Computed values

[rev-vdW-DF2] otherwise hydrogen-terminated Si(110) surface, band of the Si-Si stretch of SiH3 bonded to Si (mixed with the motion of the slab's own bonds; Si-Si stretch of SiH2 bonded to two Si; one mode per cell) at the reacting site before the step Si2H5* → SiH* + SiH4(g) (at two bonded surface atoms (Si-Si2H5 and Si-H)), cell area 1.3 nm² (remark: not checked against measurements; less sure, as it couples to atoms that were held): infrared intensity (per cell, field normal to the surface) = 0.3 km/mol
[rev-vdW-DF2] alpha-cristobalite SiO2 (101) surface carrying 4.9 × 10¹⁴ single silanols/cm², band of the rock of CH2 bonded to C and Si (the lower in wavenumber of 2 such; one mode per cell) at the reacting site after the step O-H* + Si(nPr)(OMe)3 → O-Si(nPr)(OMe)2* + MeOH, cell area 1.6 nm² (remark: not checked against measurements; the product may have lower forms): infrared intensity (per cell, field normal to the surface) = 0.2 km/mol
[r²SCAN+rVV10] NH2/NH-terminated β-Si3N4(0001) (6.0 NH2 nm⁻², 6.0 NH nm⁻²), band of the antisymmetric N-H stretch of hydrogen-bonded NH2 bonded to Si (one mode per cell) at the reacting site after the step N-H* + MoF6 → N-MoF5* + HF, cell area 1.5 nm² (remark: not checked against measurements; the product may have lower forms): infrared intensity (per cell, field normal to the surface) = 11 km/mol